Calculated properties

When Al4P2AsSb in Pmm2 is calculated with LDA (remark: without LO-TO splitting), the top zone-centre optical mode is 407 cm-1. When NbW4 in Fmmm (-3% uniaxial strain along [010]) is calculated with PBEsol, the V/N is 16 Å³ per atom. When Sn4S7Se in Pm (-3% uniaxial strain along [100]) is calculated with LDA, the calculated bandgap is 0.5 eV. When ordered In0.375Al0.625Sb in P3m1 is calculated with r2SCAN, the harmonic average of the effective mass of holes over crystal directions is 0.184 mₑ. We ran PBE on Sr2ZrTiO6 in P4/mmm and found that its heat of formation is -3.2 eV per atom. We ran PBE on a two-dimensional (2D) nanosheet of WMo2ReS8 (biaxial in-plane strain ε = +1.2%) and found that its E_vac − EF is 4.3 eV. We ran PBEsol on BaCaTi2O6 in P4/mmm (-0.5% axial strain in the [110] direction) and found that its energy difference ΔE with respect to the unstrained lattice is 0.308 meV/atom and its tension-positive uniaxial stress is -1.450 GPa. We ran PBEsol on Zr4C3N in R-3m and found that its crystal density is 6.867 g/cm³, its mean nearest-neighbour (NN) spacing is 2.301 angstrom, its unit-cell parameter a is 3.288 angstrom, its lattice parameter c is 32.14 angstrom and its mean distance d_avg of the 6 nearest atoms from the Zr site is 2.324 angstrom.